Simulation summary

- ScZrIn2 (#65): r2SCAN computed band gap Eg 0.00 eV
- Rb2CePu2S6 (C2/m): HSE06 computed band gap Eg 1.12 eV
- C19H16BrNO (#4): HSE06 computed band gap Eg 2.86 eV
- Mg30FeSnO32 (#123): HSE06 computed band gap Eg 2.89 eV
- PbHfV2O8 (#164): HSE06 computed band gap Eg 4.61 eV
- ZnIrSbO6 (#102): HSE06 computed band gap Eg 1.77 eV
- K4AuICl2 (#10): HSE06 computed band gap Eg 3.64 eV
- C5H9CdClN2S3 (#2): HSE06 computed band gap Eg 4.91 eV
- Tl2Sc2ZrSe6 (#12): HSE06 computed band gap Eg 1.31 eV
- La8CoRuPd2 (#10): r2SCAN computed band gap Eg 0.00 eV
- SrCaAu4 (#191): r2SCAN computed band gap Eg 0.00 eV
- MgInVCl6 (#5): r2SCAN+U+rVV10 computed band gap Eg 0.65 eV
- ullmannite-type IrSbSe (P213): HSE06 computed band gap Eg 1.91 eV
- CaFe3N3 (#11): HSE06 computed band gap Eg 1.04 eV
- Ca2CdSb2 (#36): r2SCAN+rVV10 computed band gap Eg 0.56 eV
- RaRh4O8 (R-3m): HSE06 computed band gap Eg 0.00 eV
- trigonal strontium digermanide: r2SCAN computed band gap Eg 0.00 eV
- Na4(O2)F5 (#12): HSE06 computed band gap Eg 2.08 eV
- CuC3NH4I (P-1): HSE06 computed band gap Eg 2.03 eV
- HfTa(AsO4)3 (#161): HSE06 computed band gap Eg 5.76 eV
- MoSi2O6 (C2/c): HSE06 computed band gap Eg 1.83 eV
- KN2SO2F5 (P21/m): r2SCAN+rVV10 computed band gap Eg 4.13 eV
- Ca2Ce3NpN6 (C2/m): HSE06 computed band gap Eg 0.05 eV
- LaY2In9 (#123): r2SCAN computed band gap Eg 0.00 eV
- C10H14CoN8O2 (#2): HSE06 computed band gap Eg 4.35 eV
- HfTiAl4 (#216): r2SCAN computed band gap Eg 0.00 eV
- PbYF5 (C2/c): HSE06 computed band gap Eg 6.57 eV
- HgCoPuO6 (#163): HSE06 computed band gap Eg 2.01 eV
- Fe2CoGaN (#123): r2SCAN computed band gap Eg 0.00 eV
- YPd5Ag2 (#139): r2SCAN computed band gap Eg 0.00 eV
- Co3Ir (#65): HSE06 computed band gap Eg 0.00 eV
- C12H11NO6 (P-1): HSE06 computed band gap Eg 3.16 eV